{"compound": "a free-standing (011) film of 5 cation layers cut from polar orthorhombic (Pmn21) HfO2", "system": "indexed on a 3.4 × 5.1 × 3.8 Å cell, with 1 × (OH⁻ added on the positive face and H⁺ added on the negative face) per 43 Å² cell, faces named by its polarization as cut", "method": "one-shot HSE06 on r2SCAN+rVV10 orbitals and geometries", "remark": "not checked against measurements", "energy of the crystal that it was cut from relative to the bulk monoclinic (P21/c) phase [meV per cation]": 136.2}
{"compound": "unsupported (001) nanosheet comprising 6 cationic layers of orthorhombic Pca21-Hf0.5Zr0.5O2", "system": "polarization axis c, Hf/Zr/Hf/Zr plane sequence, bare slab, positive and negative faces refer to the as-cut polarization", "method": "r2SCAN+rVV10", "remark": "not checked against measurements", "energy of the crystal that it was cut from relative to the bulk monoclinic (P21/c) phase [meV per cation]": 39.3}